Computed values

When H2O + GeH2F(GeH3) → H2 + GeHF(OH)(GeH3) (in water) (undissociated solutes at 1 mol L⁻¹ in pure water, no explicit solvent molecules) is calculated with ωB97M-V/C-PCM//B3LYP-D4 (remark: checked against only a few measurements), the free energy of reaction ΔGr (T = 25 °C) is -21.3 kJ/mol.
We ran scalar-relativistic ωB97M-V on an isolated system of one neutral vanadium atom and one neutral cadmium atom (lowest state found, impact parameter b = 0, vs. Ecm) (remark: not checked against measurements) and found that its minimum internuclear distance at a collision energy of 1000 eV is 0.604 Å and its minimum internuclear distance at a collision energy of 3000 eV is 0.4198 Å.
When gaseous RuBr3 is calculated with PBE0-D3(BJ), the energy of the sextet relative to the quartet is 20.9 kJ/mol and the energy of the doublet relative to the quartet is 44.6 kJ/mol.
When the reaction [C2H4S2]H* + HfCl4 → [C2H4S2]HfCl3* + HCl at a full inhibitor layer of 1,2-ethanedithiol (bound by ethanedithiol + NH2* → C2H5S2* + NH3; 3.4 per nm²) on a-Si3N4 with 4.3 NH2/nm² and 4.3 NH/nm² (cell footprint 1.16 nm², gas pressure set to 10 Pa) is calculated with transition-state theory on HSE06-D3(BJ)//r²SCAN+rVV10 (remark: not checked against measurements; its edge-sharing tetrahedra may be unusually reactive; one patch of a glass that a learned potential made; the reference layer relaxed to a lower form; the slab has a lower form; with estimated vibrations), the Arrhenius activation energy referenced to the adsorbed state at 250 °C is 1.06 eV, the log10 of the forward rate constant from the adsorbed state (s⁻¹) at 250 °C is 2.9, the log10(k_rev/s⁻¹) at 250 °C is 12.2 and the log10 of the reaction probability per impingement at T = 250 °C is -2.6.
When O_i in the Ru(0001)/a-SiO2/Ru(0001) stack with 1.1 excess O per nm² (distance 9.4 Å to the electrode's outermost atomic plane, interface 1, in the a-SiO2 layer, 10.5×10¹³ cm⁻²) is calculated with LAK (remark: one site in one model), the defect charge state q at the Fermi level of the electrode is -1 e, the number of electrons the electrode gains from the defect, from Bader analysis is -0.58 and the Bader charge of the O atom is -1.67 e.
We ran ωB97M-V//ωB97X-D3(BJ) on the gas-phase dissociative electron attachment e⁻ + GeH3(NMe2) → GeH3 + NMe2⁻ (remark: not checked against measurements) and found that its thermodynamic energy threshold E_thr at 0 K is 2.51 eV.
When a freestanding (211)-oriented antipolar Pbca ZrO2 thin film with a thickness of 5 cation layers (planes indexed in a 10.1 × 5.3 × 5.1 Å lattice, strained by +1.5% along both in-plane axes, bare surfaces) is calculated with r²SCAN+rVV10 (remark: not checked against measurements), the bulk stress σxx at the same strain (x along the 7.43 Å in-plane cell edge, tension positive) is 5.48 GPa, the bulk stress σyy at the same strain (y in-plane and perpendicular to the 7.43 Å cell edge, tension positive) is 5.66 GPa, the in-plane shear stress along the 7.43 Å cell axis (absolute value, bulk reference at the same strain) is 0.51 GPa, the surface stress fxx (x along the 7.43 Å cell edge, tensile > 0) is 3.14 N/m, the transverse surface stress (90° to the 7.43 Å cell axis, tensile > 0) is 3.40 N/m and the surface shear stress magnitude along the 7.43 Å cell vector is 0.03 N/m.
We ran PBEsol ΔSCF on r²SCAN+rVV10 geometries on a C atom (bonded to 3 H and C; 1.6 Å above the adsorbate-free surface's top heavy atom) of intact adsorbed C2H6 on (0001) face of ruthenium with 25% of its hcp hollows filled by oxygen in a 2×2 superstructure (adsorption density 0.99 nm⁻²) (remark: not checked against measurements) and found that its vacuum-referenced C 1s binding-energy shift (work function of the adsorbate-free surface added) vs. gas-phase C2H6 (C bonded to 3 H and C) is -1.43 eV.
We ran rev-vdW-DF2 on the CH2CHCCH + O → CHCHCCH + OH reaction with all species adsorbed on Rh(211) and found that its carbon-hydrogen distance in the activated complex (bond being broken) is 1.46 Å, its H-O separation at the saddle point for the nascent bond is 1.18 Å, its ν_imag of the transition state (magnitude, slab frozen) is 1247 cm⁻¹, its net charge on the adsorbate at the saddle point (Bader partitioning) is -1.10 e and its change in forward activation energy on including zero-point energy is -0.16 eV.
When the gas-phase reaction Rh(MeCp)(CO)2 → Rh(CO)2 + MeCp is calculated with PBE0-D3(BJ), the shortest Rh-C distance to the leaving ligand in the reactant is 2.242 Å, the longest Rh-C bond length to the leaving ligand in the reactant is 2.286 Å, the total Wiberg-Mayer bond index to the leaving ligand is 0.95, the sum of Bader atomic charges over the leaving ligand in the reactant is -0.17 e and the De to unrelaxed fragments is 407 kJ/mol.
We ran RPBE on r²SCAN geometries on Au_Ir at the ISF on the (111) plane in Ir in Fm-3m, No. 225 (remark: not checked against measurements) and found that its ΔE_seg (site adjacent to the fault plane, nearest position, negative = segregation favored) is -0.144 eV.
When an O atom (bonded to 1 In and 3 Zn; 3.06 Å from the defect) at an O vacancy (charge +2; the missing O was bonded to 2 In and 2 Zn; nearest metals Zn at 1.8 Å, In at 2.3 Å, Zn at 2.9 Å, In at 2.9 Å and Zn at 3.2 Å) in amorphous 2:1:2 indium-gallium-zinc oxide is calculated with HSE06 on r²SCAN geometries (remark: such values missed their lab check; a learned potential made the glass), the oxygen-17 quadrupolar coupling C_Q is -2.96 MHz.